Mn diffusion in bulk Cu by GGA-PBEsol (remark: the same calculation in r2SCAN missed its lab check) -> activation energy including any defect formation 2.03 eV